First-principles data

We ran r2SCAN and HSE06 on Cu2VO3(AsO4) (space group Cm, no. 8) and found that its low-frequency dielectric constant is 11.9.
We ran r2SCAN with spin–orbit coupling on SrInAs (space group Pnma, no. 62) (remark: The undoped crystal's own electrons and holes change the coefficient by 10 μV/K or more up to 10²⁰ per cm³ at 300 K, up to 10²⁰ at 600 K and up to 10²⁰ at 900 K, and the second set's often at heavier doping and lower temperature too. Those values, of which some even have their sign reversed, hang on the overlap, and on giving electrons and holes the same relaxation time. r2SCAN can close a real gap. HSE06 gives these bands no gap) and found that its Sc (undoped, 300 K) is -57 μV K⁻¹, its Sc (undoped, 600 K) is -82 μV K⁻¹ and its Sc (undoped, 900 K) is -92 μV K⁻¹.
We ran r²SCAN on magnesium metasilicate (MgSiO3) (space group Pbcn, no. 60) (T = 600 K) and found that its median heat-carrier speed in the least thermally conductive direction is 2.5 km/s and its median relaxation time of heat-carrying phonons along the lowest-κ direction is 1.1 ps.
When mobile holes (h⁺) in alpha-LiErO2 is calculated with HSE06, the Seebeck coefficient at 900 K and a carrier concentration of 1e+18 cm⁻³ is 838 μV K⁻¹, the Seebeck coefficient at 900 K and a carrier concentration of 1e+19 cm⁻³ is 640 μV K⁻¹, the Seebeck coefficient at 900 K and a carrier concentration of 1e+20 cm⁻³ is 441 μV K⁻¹ and the Seebeck coefficient at 900 K and a carrier concentration of 1e+21 cm⁻³ is 243 μV K⁻¹.